Computed values

HfCrPt4 (space group Pmmm)
functional: optB86b-vdW+SOC
remark: not the ground state
magnetic moment per atom: 0.3 μB/atom

MnFe2Al3 (space group P4/mmm)
functional: DFT (LDA)
magnetic moment per atom: 0.5 μB/atom